Simulation summary

With MVS, we obtain for POBr3 [Pmn21] (on the lattice of POCl3) (remark: doubtful) an electron effective mass of 2.42 electron masses. Calculations on orthorhombic RbGeCl3 [Amm2] with WC yield an electron effective mass of 0.23 electron masses.